Simulation summary

Crystal, System, Functional, Remark, C_Q(¹⁷O) [MHz]
low-density a-InGaZnO4 (ρ = 5.24 g/cm³), "O atom (bonded to 2 In and 1 Ga at 1.83 to 2.14 Å), defect-free, quenched sample 4", LAK on r2SCAN geometries, such values missed their lab check; a learned potential made the glass, 4.98